{"compound": "Ba3Ta2CrO9", "space_group": "C2/m", "method": "PBE+U", "calculated gap between filled and empty bands at the mesh's k-points, which can be wider than the band gap (0 if under 0.1 eV) [eV]": 1.14}